Simulation summary

Ga2Al2P2NSb [Pmm2] | PBEsol | E_f -0.33 eV atom⁻¹
In3Ga3AlP7 [R3m] | PET-MAD-S 1.6 (machine-learned potential) | E_f -0.45 eV atom⁻¹
Cd2Zn3O5 [Imm2] | SOGGA | E_f -1.22 eV atom⁻¹
SnSrF6 [R-3m] | PBEsol | E_f -3.05 eV atom⁻¹
BiCdCs [P4/nmm] | PBEsol | E_f -0.35 eV atom⁻¹
Pb3HgS2Te2 [Cm] | r2SCAN | E_f -0.37 eV atom⁻¹
PbGe5 [Imm2] | HSE06 | E_f 0.12 eV atom⁻¹
AuRb2Cl [R-3m] | PBEsol | E_f -1.01 eV atom⁻¹
PtZr2Si2 [Immm] | mBEEF (remark: doubtful: it includes the strain energy of another functional's geometry) | E_f -1.09 eV atom⁻¹
Ti2NbC2Si [P-6m2] | LDA | E_f -0.82 eV atom⁻¹
Cu2ScY [Fm-3m] | r2SCAN | E_f -0.24 eV atom⁻¹
AlAu2Mg [P4/mmm] | PBEsol | E_f -0.50 eV atom⁻¹
Zn2Au2Cs2TeSe3 [Cm] | PBEsol | E_f -0.67 eV atom⁻¹
hexagonal WO3 [P6/mmm] | PBEsol | E_f -2.18 eV atom⁻¹; vs lab value: WO3 (P21/c): formation enthalpy = -201.45 kcal/mol (298 K, yellow form)
Si3P4 [P31c] | N12 | E_f -0.03 eV atom⁻¹
Al3Ta [P63/mmc] | PET-OMat-S (machine-learned potential) | E_f -0.17 eV atom⁻¹; vs lab value: Al3Ta (I4/mmm): formation enthalpy = -26.1 kcal/mol (298 K)
Zn2HgCdTeSe3 [Cm] | PET-OMat-S (machine-learned potential) | E_f -0.50 eV atom⁻¹
ZnAg2Sc [Fm-3m] | TM | E_f -0.19 eV atom⁻¹
ZnRu3 [P-6m2] | r2SCAN | E_f -0.02 eV atom⁻¹
SrPbO2 [Pmmn] | r2SCAN+rVV10 | E_f -2.04 eV atom⁻¹
Pb4GeSn3 [Cm] | PET-OMat-S (machine-learned potential) | E_f 0.19 eV atom⁻¹
TlBa2IO6 [R-3] | HSE06 (remark: doubtful: it includes the strain energy of another functional's geometry) | E_f -1.61 eV atom⁻¹
AgInSnS4 [I-4] | r2SCAN | E_f -0.53 eV atom⁻¹
HgGa2Se2Te2 [C2] | PET-OMat-S (machine-learned potential) | E_f -0.40 eV atom⁻¹
Pt3PdIr4 [I4/mmm] | HSE06 | E_f 0.15 eV atom⁻¹
V2Ta3CN4 [P-6m2] | PBEsol | E_f -1.09 eV atom⁻¹
Ta4TiZr3Si4 [I4mm] | r2SCAN+SOC | E_f -0.70 eV atom⁻¹
Ti2Nb2CN2 [Imm2] | r2SCAN | E_f -1.24 eV atom⁻¹
AlInV4C2 [P-6m2] | MACE-MPA-0 (machine-learned potential) | E_f -0.47 eV atom⁻¹
Zn2ZrSc [Amm2] | LDA | E_f -0.28 eV atom⁻¹
Zn2Cd2MgS5 [Imm2] | BLYP | E_f -0.99 eV atom⁻¹
GaCuC4N4 [P-43m] | r2SCAN | E_f 0.27 eV atom⁻¹